Simulation summary

* atomic N adsorbed on Ru(0001) precovered with 9.8 CH per nm², 1.02 nm² cell: rev-vdW-DF2 net Bader charge of the adsorbate -0.82 e, adsorption-induced work function shift Δφ 0.07 eV, harmonic ν$_{max}$ of the adsorbate 575 1/cm